Computed values

amorphous Ga2O3, O atom (neighbours Ga at 1.88 Å (which has 4 O), Ga at 1.89 Å (4 O), Ga at 1.95 Å (5 O); 1.97 Å from the defect) at an O vacancy (charge +2; the missing O was bonded to 2 Ga; nearest metals Ga at 2.4 Å, Ga at 2.7 Å, Ga at 3.0 Å, Ga at 3.3 Å and Ga at 3.5 Å), 1 eV broadening, energy scale calibrated to ZnO's measured peak
functional: r2SCAN with half a core hole
remark: not checked against measurements; a learned potential made the glass
peak cross-section of the O K-edge absorption (1st of 3 peaks): 1.46 Mb
peak cross-section of the O K-edge absorption (2nd of 3 peaks): 0.83 Mb
peak cross-section of the O K-edge absorption (3rd of 3 peaks): 0.81 Mb

amorphous ternary oxide containing indium and gallium in a mole ratio of 1 to 1, O atom (neighbours Ga at 1.95 Å (which has 5 O), In at 2.11 Å (6 O), In at 2.16 Å (6 O)), defect-free, quenched sample 4, 1 eV broadening, energy scale calibrated to ZnO's measured peak
functional: LAK with a full core hole on r2SCAN geometries
remark: not checked against measurements; a learned potential made the glass
peak cross-section of the O K-edge absorption (1st of 3 peaks): 0.99 Mb
peak cross-section of the O K-edge absorption (2nd of 3 peaks): 0.84 Mb
peak cross-section of the O K-edge absorption (3rd of 3 peaks): 0.34 Mb

low-density amorphous structure of InGaZnO4 at 5.24 grams per cubic centimetre, O atom (neighbours Ga at 1.94 Å (which has 5 O), Zn at 1.97 Å (4 O), Zn at 2.09 Å (4 O), In at 2.16 Å (5 O)), defect-free, quenched sample 1, 1 eV broadening, energy scale calibrated to ZnO's measured peak
functional: r2SCAN with half a core hole
remark: not checked against measurements; a learned potential made the glass
peak cross-section of the O K-edge absorption (1st of 3 peaks): 1.23 Mb
peak cross-section of the O K-edge absorption (2nd of 3 peaks): 0.85 Mb
peak cross-section of the O K-edge absorption (3rd of 3 peaks): 1.12 Mb

amorphous In-Ga oxide (In:Ga = 3:1), O atom (of a hydroxyl; neighbours In at 2.19 Å (which has 6 O), In at 2.29 Å (6 O), In at 2.33 Å (6 O); H at 0.992 Å; 0.99 Å from the defect) at interstitial H (charge +1; as a hydroxyl; nearest metals In at 2.7 Å, In at 2.8 Å, In at 2.8 Å, In at 3.0 Å and In at 3.0 Å), 1 eV broadening, energy scale calibrated to ZnO's measured peak
functional: r2SCAN with a full core hole
remark: not checked against measurements; a learned potential made the glass; includes a lasting rearrangement of the glass
peak cross-section of the O K-edge absorption (1st of 2 peaks): 0.63 Mb
peak cross-section of the O K-edge absorption (2nd of 2 peaks): 1.49 Mb

amorphous indium gallium zinc oxide with an atomic ratio of In:Ga:Zn = 5:1:6, O atom (neighbours Zn at 1.90 Å (which has 4 O), Zn at 1.91 Å (4 O), Zn at 1.98 Å (4 O)), defect-free, quenched sample 3, 1 eV broadening, energy scale calibrated to ZnO's measured peak
functional: r2SCAN with a full core hole
remark: not checked against measurements; a learned potential made the glass
peak cross-section of the O K-edge absorption (1st of 2 peaks): 1.06 Mb
peak cross-section of the O K-edge absorption (2nd of 2 peaks): 0.50 Mb

amorphous indium gallium zinc oxide with an atomic ratio of In:Ga:Zn = 1:1:2, O atom (of a hydroxyl; neighbours Ga at 1.97 Å (which has 5 O), Zn at 2.10 Å (4 O), Zn at 2.21 Å (4 O); H at 0.971 Å; 0.97 Å from the defect) at interstitial H (charge +1; as a hydroxyl; nearest metals Ga at 2.3 Å, Zn at 2.4 Å, Zn at 2.5 Å, Zn at 2.6 Å and In at 3.1 Å), 1 eV broadening, energy scale calibrated to ZnO's measured peak
functional: LAK with a full core hole on r2SCAN geometries
remark: not checked against measurements; a learned potential made the glass
peak cross-section of the O K-edge absorption (1st of 3 peaks): 1.46 Mb
peak cross-section of the O K-edge absorption (2nd of 3 peaks): 0.79 Mb
peak cross-section of the O K-edge absorption (3rd of 3 peaks): 0.71 Mb

amorphous indium gallium zinc oxide with an atomic ratio of In:Ga:Zn = 5:1:3, O atom (neighbours Ga at 1.81 Å (which has 4 O), Zn at 1.92 Å (4 O), In at 2.11 Å (5 O); 2.8 Å from the defect) at an O vacancy (charge 0; the missing O was bonded to 2 In, 1 Ga and 1 Zn; nearest metals Ga at 1.8 Å, In at 2.1 Å, In at 2.1 Å, Zn at 2.5 Å and Ga at 3.5 Å), 1 eV broadening, energy scale calibrated to ZnO's measured peak
functional: LAK with a full core hole on r2SCAN geometries
remark: not checked against measurements; a learned potential made the glass
peak cross-section of the O K-edge absorption (1st of 3 peaks): 0.64 Mb
peak cross-section of the O K-edge absorption (2nd of 3 peaks): 0.69 Mb
peak cross-section of the O K-edge absorption (3rd of 3 peaks): 1.04 Mb

amorphous indium gallium zinc oxide with an atomic ratio of In:Ga:Zn = 2:1:2, O atom (neighbours Ga at 1.92 Å (which has 5 O), Ga at 2.05 Å (5 O), In at 2.40 Å (7 O), In at 2.44 Å (6 O)), defect-free, quenched sample 1, 1 eV broadening, energy scale calibrated to ZnO's measured peak
functional: r2SCAN with half a core hole
remark: not checked against measurements; a learned potential made the glass
peak cross-section of the O K-edge absorption (1st of 2 peaks): 1.05 Mb
peak cross-section of the O K-edge absorption (2nd of 2 peaks): 1.06 Mb

amorphous indium gallium zinc oxide with an atomic ratio of In:Ga:Zn = 2:1:1, O atom (neighbours Zn at 1.88 Å (which has 4 O), Zn at 1.89 Å (4 O), In at 2.09 Å (6 O)), defect-free, quenched sample 3, 1 eV broadening, energy scale calibrated to ZnO's measured peak
functional: LAK with a full core hole on r2SCAN geometries
remark: not checked against measurements; a learned potential made the glass
peak cross-section of the O K-edge absorption (1st of 2 peaks): 0.82 Mb
peak cross-section of the O K-edge absorption (2nd of 2 peaks): 0.97 Mb

amorphous indium gallium zinc oxide with an atomic ratio of In:Ga:Zn = 10:1:1, O atom (neighbours In at 2.10 Å (which has 6 O), In at 2.17 Å (7 O), In at 2.26 Å (6 O), In at 2.58 Å (6 O)), defect-free, quenched sample 2, 1 eV broadening, energy scale calibrated to ZnO's measured peak
functional: LAK with a full core hole on r2SCAN geometries
remark: not checked against measurements; a learned potential made the glass
peak cross-section of the O K-edge absorption (1st of 2 peaks): 1.19 Mb
peak cross-section of the O K-edge absorption (2nd of 2 peaks): 0.70 Mb

amorphous indium gallium zinc oxide with an atomic ratio of In:Ga:Zn = 1:3:2, O atom (neighbours Ga at 1.85 Å (which has 4 O), Ga at 1.93 Å (4 O), Ga at 2.05 Å (5 O)), defect-free, quenched sample 2, 1 eV broadening, energy scale calibrated to ZnO's measured peak
functional: r2SCAN with a full core hole
remark: not checked against measurements; a learned potential made the glass
peak cross-section of the O K-edge absorption (1st of 3 peaks): 1.40 Mb
peak cross-section of the O K-edge absorption (2nd of 3 peaks): 1.04 Mb
peak cross-section of the O K-edge absorption (3rd of 3 peaks): 0.43 Mb

amorphous indium gallium zinc oxide with an atomic ratio of In:Ga:Zn = 4:2:3, O atom (neighbours Ga at 1.90 Å (which has 4 O), Ga at 1.99 Å (4 O), In at 2.19 Å (5 O), In at 2.54 Å (5 O); 2.11 Å from the defect) at an O vacancy (charge +2; the missing O was bonded to 3 In; nearest metals In at 2.3 Å, In at 2.4 Å, In at 2.7 Å, Ga at 3.0 Å and Zn at 3.1 Å), 1 eV broadening, energy scale calibrated to ZnO's measured peak
functional: r2SCAN with half a core hole
remark: not checked against measurements; a learned potential made the glass; includes a lasting rearrangement of the glass
peak cross-section of the O K-edge absorption (1st of 3 peaks): 0.79 Mb
peak cross-section of the O K-edge absorption (2nd of 3 peaks): 1.19 Mb
peak cross-section of the O K-edge absorption (3rd of 3 peaks): 0.49 Mb

amorphous indium gallium zinc oxide with an atomic ratio of In:Ga:Zn = 2:2:1, mean spectrum of 8 random O atoms, defect-free, quenched sample 2, 1 eV broadening, energy scale calibrated to ZnO's measured peak
functional: r2SCAN with a full core hole
remark: not checked against measurements; a learned potential made the glass
peak cross-section of the O K-edge absorption (1st of 2 peaks): 0.89 Mb
peak cross-section of the O K-edge absorption (2nd of 2 peaks): 0.83 Mb

amorphous indium gallium zinc oxide with an atomic ratio of In:Ga:Zn = 1:2:1, O atom (neighbours Ga at 1.83 Å (which has 4 O), Zn at 1.95 Å (4 O), In at 2.21 Å (6 O), Zn at 2.26 Å (4 O); 2.95 Å from the defect) at an O vacancy (charge 0; the missing O was bonded to 1 In, 1 Ga and 1 Zn; nearest metals Ga at 1.6 Å, Zn at 1.8 Å, In at 2.0 Å, Zn at 3.4 Å and Ga at 3.5 Å), 1 eV broadening, energy scale calibrated to ZnO's measured peak
functional: r2SCAN with half a core hole
remark: not checked against measurements; a learned potential made the glass
peak cross-section of the O K-edge absorption (1st of 3 peaks): 0.82 Mb
peak cross-section of the O K-edge absorption (2nd of 3 peaks): 1.17 Mb
peak cross-section of the O K-edge absorption (3rd of 3 peaks): 0.40 Mb

amorphous In-Ga-Zn oxide (In:Ga:Zn = 3:1:2), O atom (neighbours Zn at 1.86 Å (which has 3 O), In at 2.17 Å (5 O), In at 2.21 Å (5 O), Zn at 2.35 Å (5 O)), defect-free, quenched sample 3, 1 eV broadening, energy scale calibrated to ZnO's measured peak
functional: r2SCAN with half a core hole
remark: not checked against measurements; a learned potential made the glass
peak cross-section of the O K-edge absorption (1st of 2 peaks): 1.16 Mb
peak cross-section of the O K-edge absorption (2nd of 2 peaks): 0.90 Mb

amorphous ternary oxide containing indium and zinc in a mole ratio of 1 to 3, O atom (neighbours Zn at 2.07 Å (which has 4 O), In at 2.14 Å (6 O), In at 2.18 Å (6 O), In at 2.18 Å (6 O)), defect-free, quenched sample 4, 1 eV broadening, energy scale calibrated to ZnO's measured peak
functional: LAK with a full core hole on r2SCAN geometries
remark: not checked against measurements; a learned potential made the glass
peak cross-section of the O K-edge absorption (1st of 4 peaks): 1.20 Mb
peak cross-section of the O K-edge absorption (2nd of 4 peaks): 0.77 Mb
peak cross-section of the O K-edge absorption (3rd of 4 peaks): 0.63 Mb
peak cross-section of the O K-edge absorption (4th of 4 peaks): 0.38 Mb